Simulation summary

LaPaO$_4$ in I4$_1$/a, No. 88, ion: O, by: vacancy, directions: 3; HSE06 (on a learned potential's structures, which DFT didn't relax again where its forces were small, with any size correction from that potential's own relaxations, and in HSE06's lattice); HSE06 hybrid-functional 3D percolation barrier for oxygen vacancy hopping: 0.51 eV
Ba2BiCoO6 in I4/mmm, ion: O, by: vacancy, directions: 3; a search for hops corrected in HSE06 (with a learned potential, which alone relaxed some or all structures) (remark: here with no correction for the supercell's size); HSE06 hybrid-functional 3D percolation barrier for oxygen vacancy hopping: 0.80 eV
NiNb$_2$O$_6$ in P4$_2$/mnm, No. 136; a search for hops corrected in HSE06 (with a learned potential, which alone relaxed some or all structures) (remark: here with no correction for the supercell's size); HSE06 hybrid-functional 3D percolation barrier for oxygen vacancy hopping: 1.33 eV
Cd$_3$ZnO$_4$ in P$\bar{4}$3m, No. 215, ion: O, by: vacancy, directions: 3; HSE06 (on a learned potential's structures, which DFT didn't relax again where its forces were small, with any size correction from that potential's own relaxations, and in HSE06's lattice) (remark: here with no correction for the supercell's size); HSE06 hybrid-functional 3D percolation barrier for oxygen vacancy hopping: 0.96 eV
MgNi$_7$Ge$_4$O$_{16}$ in R$\bar{3}$m, No. 166, ion: O, by: vacancy, directions: 3; HSE06 (on a learned potential's structures, which DFT didn't relax again where its forces were small, with any size correction from that potential's own relaxations, and in HSE06's lattice) (remark: here with no correction for the supercell's size); HSE06 hybrid-functional 3D percolation barrier for oxygen vacancy hopping: 1.39 eV
SmNiO$_3$ in R$\bar{3}$, No. 148, ion: O, by: vacancy, directions: 3; a search for hops corrected in HSE06 (with a learned potential, which alone relaxed some or all structures); HSE06 hybrid-functional 3D percolation barrier for oxygen vacancy hopping: 0.73 eV
rhombohedral perovskite LaGaO$_3$, ion: O, by: vacancy, directions: 3; HSE06 (on a learned potential's structures, which DFT didn't relax again where its forces were small, with any size correction from that potential's own relaxations, and in HSE06's lattice); HSE06 hybrid-functional 3D percolation barrier for oxygen vacancy hopping: 0.36 eV
Lu$_2$PaNbO$_8$ in I$\bar{4}$, No. 82, ion: O, by: vacancy, directions: 3; HSE06 (on a learned potential's structures, which DFT didn't relax again where its forces were small, with any size correction from that potential's own relaxations, and in HSE06's lattice); HSE06 hybrid-functional 3D percolation barrier for oxygen vacancy hopping: 0.79 eV
CaGeO$_3$ perovskite in Pnma, No. 62, ion: O, by: vacancy, directions: 3; HSE06 (on a learned potential's structures, which DFT didn't relax again where its forces were small, with any size correction from that potential's own relaxations, and in HSE06's lattice) (remark: here with no correction for the supercell's size); HSE06 hybrid-functional 3D percolation barrier for oxygen vacancy hopping: 0.29 eV
La$_3$Ga$_2$CrO$_9$ in C2, No. 5, ion: O, by: vacancy, directions: 3; a search for hops corrected in HSE06 (with a learned potential, which alone relaxed some or all structures) (remark: here with no correction for the supercell's size); HSE06 hybrid-functional 3D percolation barrier for oxygen vacancy hopping: 0.49 eV
cubic SrTiO$_3$, ion: O, by: vacancy, directions: 3; a search for hops corrected in HSE06 (with a learned potential, which alone relaxed some or all structures) (remark: here with no correction for the supercell's size); HSE06 hybrid-functional 3D percolation barrier for oxygen vacancy hopping: 0.35 eV
CaCu$_3$O$_4$ in Pm$\bar{3}$n, No. 223, ion: O, by: vacancy, directions: 3; a search for hops corrected in HSE06 (with a learned potential, which alone relaxed some or all structures) (remark: here with no correction for the supercell's size); HSE06 hybrid-functional 3D percolation barrier for oxygen vacancy hopping: 0.45 eV